DFT results

crystal, symmetry, case, method, result
monoclinic F11 Fe1 K1 Ti2, "C2/m, #12", -, PBE+U, highest spin magnetic moment among all atomic sites 3.800 μ_B
triclinic Cs4 Ge2 Ni1 O7, "P1̄, #2", -, PBE+U, highest spin magnetic moment among all atomic sites 1.750 μ_B
rhombohedral Al1 Bi2 Fe1 O6, "R3, #146", +3.38% shear strain between [0001] and [11-20], DFT (PBEsol), highest spin magnetic moment among all atomic sites 3.948 μ_B; E(ε) − E(0) 2.058 meV atom⁻¹; shear stress τ 1.689 GPa
K2NaFeF6, Fm-3m, on the lattice of Rb2NaFeF6, hybrid DFT (HSE06), highest spin magnetic moment among all atomic sites 4.347 μ_B